Calculated properties

With r²SCAN, we obtain for an O atom (bonded to 2 In and 1 Ga at 1.83 to 2.18 Å) in a-InGaZnO4 at a low density of 5.24 g/cm³ (defect-free, quenched sample 5) (remark: such values missed their lab check; a learned potential made the glass) a ¹⁷O quadrupole coupling C_Q (eQV_zz/h) of 5.76 MHz and an asymmetry parameter η of the electric field gradient tensor of 0.32.